free sheet of graphene, etch step O3(g) → O (on 2 C) + O2 (near the surface, with no covalent bond to it) (O3 breaking its O-O bond), 1.30 nm² cell; transition-state theory on r2SCAN+rVV10 (remark: not checked against measurements; its electronic state is in doubt); log10 of the reaction rate per free site (s⁻¹) from the gas at 1 Torr and 25 °C: -4.6; log10 of the reaction rate per free site (s⁻¹) from the gas at 1 Torr and 250 °C: -1.8; log10 of the reaction rate per free site (s⁻¹) from the gas at 1 Torr and 600 °C: -0.1; log10 of the unimolecular rate constant in s⁻¹ at 25 °C, adsorbed state to transition state: -0.7; log10 of the unimolecular rate constant in s⁻¹ at 250 °C, adsorbed state to transition state: 4.5; log10 of the unimolecular rate constant in s⁻¹ at 600 °C, adsorbed state to transition state: 7.3
otherwise H-terminated Ge(110), reaction GeH4(g) → GeH3* + H* (dissociative adsorption) at two bonded surface atoms (bare Ge and bare Ge), periodic surface cell, 1.36 nm²; transition-state theory on rev-vdW-DF2//r2SCAN+rVV10 (remark: r2SCAN+rVV10 missed its lab check on barriers); log10 of the reaction rate per free site in s⁻¹ from the gas at 1 Torr and 300 °C: -2.9; log10 of the reaction rate per free site in s⁻¹ from the gas at 1 Torr and 400 °C: -2.0; log10 of the reaction rate per free site in s⁻¹ from the gas at 1 Torr and 500 °C: -1.4; log10 of the rate coefficient in s⁻¹ for crossing the barrier out of the adsorbed state at 300 °C: 4.5; log10 of the rate coefficient in s⁻¹ for crossing the barrier out of the adsorbed state at 400 °C: 5.6; log10 of the rate coefficient in s⁻¹ for crossing the barrier out of the adsorbed state at 500 °C: 6.4
LaF3 (0001), ligand transfer F* + SiCl2(CH3)2 → Cl* + SiFCl(CH3)2, which hands Cl to a top La atom (originally bonded to 9 F), 1.33 nm^2 surface supercell; transition-state theory on ωB97M-V//r2SCAN+rVV10 (remark: r2SCAN+rVV10 missed its lab check on barriers; other bonds change too); log10 of the reaction rate per free site (s⁻¹) from the gas at 1 Torr and 150 °C: 1.0; log10 of the reaction rate per free site (s⁻¹) from the gas at 1 Torr and 250 °C: 1.0; log10 of the reaction rate per free site (s⁻¹) from the gas at 1 Torr and 350 °C: 1.0; log10 of the unimolecular rate constant in s⁻¹ at 150 °C, adsorbed state to transition state: 5.0; log10 of the unimolecular rate constant in s⁻¹ at 250 °C, adsorbed state to transition state: 6.4; log10 of the unimolecular rate constant in s⁻¹ at 350 °C, adsorbed state to transition state: 7.4
otherwise H-covered 4H-SiC(000-1), reaction C2H2(g) → C2H2* (addition to dangling bonds; one C atom bonds to each site) at two neighbouring top atoms (bare C and bare C), periodic surface cell, 0.98 nm²; transition-state theory on rev-vdW-DF2//r2SCAN+rVV10 (remark: r2SCAN+rVV10 missed its lab check on barriers; a spin crossing wasn't calculated; its electronic state is in doubt); log10 of the reaction rate per free site in s⁻¹ from the gas at 1 Torr and 1100 °C: 4.1; log10 of the reaction rate per free site in s⁻¹ from the gas at 1 Torr and 1350 °C: 4.1; log10 of the reaction rate per free site in s⁻¹ from the gas at 1 Torr and 1600 °C: 4.2
H-covered InP(001), 2×2 reconstructed, reaction AsH3(g) + H* → AsH2* + H2(g) (exchange with a surface group; the molecule's H atom bonds to the surface group's H atom, and the rest of the molecule stays on the surface) at a surface P atom, one hydrogen atom per dimer, 1.39 nm² surface cell; transition-state theory on r2SCAN+rVV10 (remark: not checked against measurements); log10 of the reaction rate per free site in s⁻¹ from the gas at 1 Torr and 400 °C: -6.2; log10 of the reaction rate per free site in s⁻¹ from the gas at 1 Torr and 550 °C: -4.6; log10 of the reaction rate per free site in s⁻¹ from the gas at 1 Torr and 700 °C: -3.5; log10 of the rate coefficient in s⁻¹ for crossing the barrier out of the adsorbed state at 400 °C: 0.9; log10 of the rate coefficient in s⁻¹ for crossing the barrier out of the adsorbed state at 550 °C: 2.8; log10 of the rate coefficient in s⁻¹ for crossing the barrier out of the adsorbed state at 700 °C: 4.1
β-ZrF4(-111), ligand transfer F* + BCl3 → Cl* + BFCl2, which hands Cl to a top Zr atom (originally bonded to 6 F), 1.80 nm² cell; transition-state theory on r2SCAN+rVV10 (remark: this method missed its lab check on barriers); log10 of the reaction rate per free site (s⁻¹) from the gas at 1 Torr and 150 °C: 1.4; log10 of the reaction rate per free site (s⁻¹) from the gas at 1 Torr and 250 °C: 1.4; log10 of the reaction rate per free site (s⁻¹) from the gas at 1 Torr and 350 °C: 1.4; log10 of the unimolecular rate constant in s⁻¹ at 150 °C, adsorbed state to transition state: 6.6; log10 of the unimolecular rate constant in s⁻¹ at 250 °C, adsorbed state to transition state: 7.6; log10 of the unimolecular rate constant in s⁻¹ at 350 °C, adsorbed state to transition state: 8.2
amorphous Si3N4 with surface concentrations [F] = 4.3 nm⁻² and [NH] = 4.3 nm⁻², etch step (*N)2SiF2 + HF(g) → (*N)SiF3 + *NH (HF breaking the Si-N back bond; once the site has reacted with 1 HF), cleavage of the 1.72 Å bond of the Si initially coordinated by F at 1.58 and 1.58 Å and N at 1.72 and 1.74 Å, cell area 1.16 nm²; transition-state theory on HSE06-D3(BJ)//r2SCAN+rVV10 (remark: r2SCAN+rVV10 missed its lab check on barriers; its edge-sharing tetrahedra may be unusually reactive; one patch of a glass that a learned potential made; one site of one small amorphous model; the surface is metastable, as it has a lower form); log10 of the reaction rate per free site in s⁻¹ from the gas phase at 1 Torr and 25 °C: -9.9; log10 of the reaction rate per free site in s⁻¹ from the gas phase at 1 Torr and 250 °C: -4.6; log10 of the reaction rate per free site in s⁻¹ from the gas phase at 1 Torr and 600 °C: -1.7; common logarithm of the rate coefficient in s⁻¹ for crossing the barrier from the adsorbed state at 25 °C: -6.3; common logarithm of the rate coefficient in s⁻¹ for crossing the barrier from the adsorbed state at 250 °C: 1.6; common logarithm of the rate coefficient in s⁻¹ for crossing the barrier from the adsorbed state at 600 °C: 5.7
adsorbate-free Si(001)-(2×1), reaction C2H4(g) → C2H4* (addition to dangling bonds; one C atom bonds to each site) at the two atoms of one dimer (bare Si and bare Si), periodic surface cell, 2.36 nm²; transition-state theory on HSE06-D3(BJ)//r2SCAN+rVV10 (remark: r2SCAN+rVV10 missed its lab check on barriers); log10 of the reaction rate per free site in s⁻¹ from the gas at 1 Torr and 1000 °C: 4.6; log10 of the rate coefficient in s⁻¹ for crossing the barrier out of the adsorbed state at 400 °C: 11.5; log10 of the rate coefficient in s⁻¹ for crossing the barrier out of the adsorbed state at 600 °C: 11.7; log10 of the rate coefficient in s⁻¹ for crossing the barrier out of the adsorbed state at 800 °C: 11.8; log10 of the rate coefficient in s⁻¹ for crossing the barrier out of the adsorbed state at 1000 °C: 11.9
amorphous InGaZnO4 with no adsorbates or capping groups, etch step PF3(g) → F (on 1 In and 1 Zn) + PF2 (on 1 O) (PF3 breaking its P-F bond), supercell cross-section 1.16 nm²; transition-state theory on HSE06-D3(BJ)//r2SCAN+rVV10 (remark: not checked against measurements; one patch of a glass that a learned potential made); log10 of the reaction rate per free site in s⁻¹ from the gas phase at 1 Torr and 25 °C: 2.6; log10 of the reaction rate per free site in s⁻¹ from the gas phase at 1 Torr and 250 °C: 1.7; log10 of the reaction rate per free site in s⁻¹ from the gas phase at 1 Torr and 600 °C: 1.4; common logarithm of the rate coefficient in s⁻¹ for crossing the barrier from the adsorbed state at 25 °C: 3.7; common logarithm of the rate coefficient in s⁻¹ for crossing the barrier from the adsorbed state at 250 °C: 6.9; common logarithm of the rate coefficient in s⁻¹ for crossing the barrier from the adsorbed state at 600 °C: 8.6
amorphous SiO2 surface with a coverage of 4.1 OH/nm², etch step (*O)3SiF + PF3(g) → (*O)2SiF2 + *OPF2 (PF3 breaking the Si-O back bond), fourfold-coordinated Si, initially 1.58 Å from F and 1.60/1.61/1.63 Å from its O neighbors, 1.63 Å bond dissociates, 1.45 nm² simulation cell; transition-state theory on r2SCAN+rVV10 (remark: this method missed its lab check on barriers; one patch of a glass that a learned potential made; one site of one small amorphous model; the reference surface relaxed to a lower form; the surface is metastable, as it has a lower form); log10 of the reaction rate per free site in s⁻¹ from the gas phase at 1 Torr and 25 °C: -26.6; log10 of the reaction rate per free site in s⁻¹ from the gas phase at 1 Torr and 250 °C: -15.0; log10 of the reaction rate per free site in s⁻¹ from the gas phase at 1 Torr and 600 °C: -8.6; common logarithm of the rate coefficient in s⁻¹ for crossing the barrier from the adsorbed state at 25 °C: -22.6; common logarithm of the rate coefficient in s⁻¹ for crossing the barrier from the adsorbed state at 250 °C: -8.3; common logarithm of the rate coefficient in s⁻¹ for crossing the barrier from the adsorbed state at 600 °C: -0.6
GaN(10-10), with one NH2 on each top Ga and one H on each top N, reaction N-GaMe2* + NH3 → N-GaMe(NH2)* + CH4 (co-reactant's ligand exchange; following N-H* + GaMe3 → N-GaMe2* + CH4; the grafted Ga is bonded to one N and one NH2 of the surface), 0.99 nm² cell; transition-state theory on ωB97M-V//r2SCAN+rVV10 (remark: r2SCAN+rVV10 missed its lab check on barriers); log10 of the reaction rate per free site in s⁻¹ from the gas at 1 Torr and 100 °C: -19.4; log10 of the reaction rate per free site in s⁻¹ from the gas at 1 Torr and 200 °C: -14.6; log10 of the reaction rate per free site in s⁻¹ from the gas at 1 Torr and 300 °C: -11.4; log10 of the reaction rate per free site in s⁻¹ from the gas at 1 Torr and 400 °C: -9.1; log10 of the rate coefficient in s⁻¹ for crossing the barrier out of the adsorbed state at 100 °C: -14.9; log10 of the rate coefficient in s⁻¹ for crossing the barrier out of the adsorbed state at 200 °C: -8.9
H-passivated Si(001)-(2×1), reaction SnH4(g) + H* → SnH3* + H2(g) (exchange with a surface group; the two bonds swap partners) at a surface Ge atom next to Si, periodic surface cell, 2.36 nm²; transition-state theory on rev-vdW-DF2//r2SCAN+rVV10 (remark: not checked against measurements); log10 of the reaction rate per free site in s⁻¹ from the gas at 1 Torr and 400 °C: -8.1; log10 of the reaction rate per free site in s⁻¹ from the gas at 1 Torr and 600 °C: -5.5; log10 of the reaction rate per free site in s⁻¹ from the gas at 1 Torr and 800 °C: -3.8; log10 of the reaction rate per free site in s⁻¹ from the gas at 1 Torr and 1000 °C: -2.6; log10 of the rate coefficient in s⁻¹ for crossing the barrier out of the adsorbed state at 400 °C: 0.3
clean InAs(110) surface, reaction Al(CH3)3(g) → Al(CH3)2* + CH3* (dissociative adsorption; Al(CH3)2 goes to the As atom and CH3 to the In atom) at two bonded surface atoms (bare In and bare As), periodic surface cell, 1.57 nm²; transition-state theory on RPBE//r2SCAN+rVV10 (remark: r2SCAN+rVV10 missed its lab check on barriers); log10 of the reaction rate per free site in s⁻¹ from the gas at 1 Torr and 400 °C: -2.8; log10 of the reaction rate per free site in s⁻¹ from the gas at 1 Torr and 550 °C: -2.2; log10 of the reaction rate per free site in s⁻¹ from the gas at 1 Torr and 700 °C: -1.8
bare monoclinic HfO2(001), etch step CH3Cl(g) → CH3 (on 1 O) + Cl (on 2 Hf) (CH3Cl breaking its C-Cl bond), 1.06 nm² cell; transition-state theory on r2SCAN+rVV10 (remark: not checked against measurements; the surface is metastable, as it has a lower form); log10 of the reaction rate per free site (s⁻¹) from the gas at 1 Torr and 250 °C: -5.9; log10 of the reaction rate per free site (s⁻¹) from the gas at 1 Torr and 600 °C: -2.5; log10 of the unimolecular rate constant in s⁻¹ at 25 °C, adsorbed state to transition state: -15.7; log10 of the unimolecular rate constant in s⁻¹ at 250 °C, adsorbed state to transition state: -3.5; log10 of the unimolecular rate constant in s⁻¹ at 600 °C, adsorbed state to transition state: 3.0
adsorbate-free Ge(001)-(2×1), reaction AsH3(g) → AsH2* + H* (dissociative adsorption; AsH2 goes to the Ge atom and H to the Sn atom) at neighbouring atoms of two dimers in one row (bare Ge and bare Sn), periodic surface cell, 2.56 nm²; transition-state theory on RPBE//r2SCAN+rVV10 (remark: r2SCAN+rVV10 missed its lab check on barriers); log10 of the reaction rate per free site in s⁻¹ from the gas at 1 Torr and 300 °C: -1.9; log10 of the reaction rate per free site in s⁻¹ from the gas at 1 Torr and 400 °C: -1.3; log10 of the reaction rate per free site in s⁻¹ from the gas at 1 Torr and 500 °C: -0.8
hydroxylated (0001) surface of α-Al2O3 with a bridging OH density of 15.3 nm⁻², reaction (O)2AlCl* + H2O → (O)2Al(OH)* + HCl (co-reactant's ligand exchange; following O-H* + AlCl3 → O-AlCl2* + HCl and then O-H* + O-AlCl2* → (O)2AlCl* + HCl; the grafted Al is bonded to two O and one OH of the surface), periodic surface cell, 1.37 nm²; transition-state theory on rev-vdW-DF2//r2SCAN+rVV10 (remark: r2SCAN+rVV10 missed its lab check on barriers; the products lie above the transition state; the saddle may be that of another motion); log10 of the reaction rate per free site in s⁻¹ from the gas at 1 Torr and 100 °C: 3.8; log10 of the reaction rate per free site in s⁻¹ from the gas at 1 Torr and 200 °C: 3.4; log10 of the reaction rate per free site in s⁻¹ from the gas at 1 Torr and 300 °C: 3.2; log10 of the reaction rate per free site in s⁻¹ from the gas at 1 Torr and 400 °C: 3.1; log10 of the rate coefficient in s⁻¹ for crossing the barrier out of the adsorbed state at 100 °C: 6.5; log10 of the rate coefficient in s⁻¹ for crossing the barrier out of the adsorbed state at 200 °C: 7.7
fluorinated monoclinic ZrO2(-111), with 18.0 F per nm², etch step *ZrF4 + HF(g) → *ZrF4-F + H (on 1 O) (HF splitting its H-F bond), at a site with one Zr that starts bonded to O at 1.97, O at 1.99, O at 2.24, F at 2.02, F at 2.07, F at 2.16 and F at 2.36 Å, 1.33 nm² cell; transition-state theory on rev-vdW-DF2//r2SCAN+rVV10 (remark: not checked against measurements; the surface is metastable, as it has a lower form); log10 of the reaction rate per free site in s⁻¹ from the gas phase at 1 Torr and 25 °C: -7.4; log10 of the reaction rate per free site in s⁻¹ from the gas phase at 1 Torr and 250 °C: -3.3; log10 of the reaction rate per free site in s⁻¹ from the gas phase at 1 Torr and 600 °C: -1.1; common logarithm of the rate coefficient in s⁻¹ for crossing the barrier from the adsorbed state at 25 °C: -6.8; common logarithm of the rate coefficient in s⁻¹ for crossing the barrier from the adsorbed state at 250 °C: 1.6; common logarithm of the rate coefficient in s⁻¹ for crossing the barrier from the adsorbed state at 600 °C: 6.0